Simulation summary

When orthorhombic Sr-Ir-Pt-Sn compound Sr2IrPtSn4 (#38) is calculated with SevenNet-l3i5 (machine-learned potential), the energy of formation is -0.66 eV per atom.
When Mg substituting for Ta in C15 Laves phase V2Ta (substitution level 1/8) is calculated with DFT-PBEsol, the substitution energy is 2.14 eV.
We ran HISS on monoclinic SrMnZrN3 (strontium manganese zirconium nitride) (#11) and found that its net moment is 0.47 μB per atom.
When Mg12B23C (C2) (middle pair) is calculated with DFT-HSE06 (remark: doubtful: it includes the strain energy of another functional's geometry), the interaction energy of the pair (negative for attraction) is -0.007 eV.
When Hf substituting for In in tetragonal InAgSiSe4 (#82) (substitution level 1/5) is calculated with DFT-PBEsol, the net spin moment of the cell is 0.926 μB and the largest spin moment on one atom is 0.327 μB.
When In2MnZnF6 (Fm-3m) is calculated with LDA+U, the largest spin moment on one atom is 4.664 μB.
We ran DFT-r2SCAN on a (100)-oriented surface of orthorhombic Ti5Te (titanium telluride) (#65) (4.0 Å thick film) and found that its work function is 3.84 eV.
When a (110) slab of Ta-W-Ru compound Ta5W4Ru (ca. 9 Å thick, outermost ruthenium exchanged for cobalt) is calculated with HSEsol, the density of states within about 0.2 eV of the Fermi level is 0.616 states/eV per atom.
When a (100)-oriented surface of tetragonal YNiP2 (yttrium nickel phosphide) (#119) (7.5 Å thick film) is calculated with DFT-PBEsol, the density of states within about 0.2 eV of the Fermi level is 0.543 states/eV per atom.
We ran PET-OMat-S+D3(BJ) (machine-learned potential) on RbAu3Se2 (P-3m1) (remark: doubtful: it relaxed to a cell whose proportions differ from the given one's by over 8%) and found that its shear modulus (Hill average) is 8.17 GPa, its Young's modulus (Hill average) is 21.31 GPa, its elastic constant C11 is 29.12 GPa, its elastic constant C12 is 14.74 GPa, its elastic constant C13 is 14.04 GPa and its elastic constant C33 is 21.49 GPa.
When a (10-10)-oriented hexagonal Zr-Ga-Bi compound Zr6GaBi2 surface (#189) (19.9 Å thick film) is calculated with DFT (LDA) (remark: doubtful: it includes the strain energy of another functional's geometry), the surface energy is 1.56 J/m².
We ran DFT-PBEsol on a (100)-oriented surface of orthorhombic SrMgGe (strontium magnesium germanide) (#62) (7.8 Å thick film) and found that its work function is 3.41 eV.